Crystal; Space group; Method; Result
NiPdSi4; No. 123; DFT-r2SCAN; "density 5.309 g cm⁻³; nearest-neighbor distance averaged over all atoms 2.375 angstrom; avg. distance from Ni to its 8 NNs 2.352 angstrom; avg. distance from Pd to its 8 NNs 2.490 angstrom"
Be2TeO; No. 8; DFT-r2SCAN; "density 4.021 g cm⁻³; nearest-neighbor distance averaged over all atoms 1.771 angstrom; lattice constant a 6.183 angstrom; lattice parameter b 10.82 angstrom; length of lattice vector c 6.139 angstrom; lattice angle β of the conventional cell 102.7 degrees"
VNO; No. 14; DFT-PBEsol; "density 5.090 g cm⁻³; nearest-neighbor distance averaged over all atoms 1.838 angstrom; lattice constant a 4.686 angstrom; lattice parameter b 4.673 angstrom; length of lattice vector c 4.889 angstrom; lattice angle β of the conventional cell 99.43 degrees"
PdPtS4; No. 10; r2SCAN+D3(BJ); "density 6.545 g cm⁻³; nearest-neighbor distance averaged over all atoms 2.384 angstrom; avg. distance from Pd to its 6 NNs 2.392 angstrom; avg. distance from Pt to its 6 NNs 2.384 angstrom"